Calculated properties

CH4 on the Al/Cu-terminated η2-CuAl(001) surface, with a the longest and b the shortest cell axis was studied in rev-vdW-DF2 (remark: this method missed its lab check on binding energies), where its G_ads (harmonic), 10 Pa, 200 °C equals 0.64 eV, its G_ads (harmonic), 10 Pa, 300 °C equals 0.79 eV and its G_ads (harmonic), 10 Pa, 400 °C equals 0.93 eV.
cyclo[CH2CH2CH2CHCH](ads) on NiAl(100), Al-terminated was studied in optB88-vdW//rev-vdW-DF2 (remark: the same calculation in rev-vdW-DF2 missed its lab check on binding energies), where its G_ads (harmonic), 10 Pa, 200 °C equals -0.56 eV, its G_ads (harmonic), 10 Pa, 300 °C equals -0.29 eV and its G_ads (harmonic), 10 Pa, 400 °C equals -0.01 eV.
dmbd adsorbed on Al/Ru-terminated RuAl(110) (dmbd: 2,3-dimethylbutadiene) was studied in r2SCAN+rVV10//rev-vdW-DF2 (remark: the same calculation in rev-vdW-DF2 missed its lab check on binding energies; the slab's lower magnetic state isn't used), where its G_ads (harmonic), 10 Pa, 200 °C equals -1.05 eV, its G_ads (harmonic), 10 Pa, 300 °C equals -0.76 eV and its G_ads (harmonic), 10 Pa, 400 °C equals -0.48 eV.
atomic F adsorbed on Al-terminated D023-ZrAl3(110) was studied in r2SCAN+rVV10//rev-vdW-DF2 (remark: the same calculation in rev-vdW-DF2 missed its lab check on binding energies), where its G_ads (harmonic), 10 Pa, 200 °C equals -4.65 eV, its G_ads (harmonic), 10 Pa, 300 °C equals -4.44 eV and its G_ads (harmonic), 10 Pa, 400 °C equals -4.23 eV.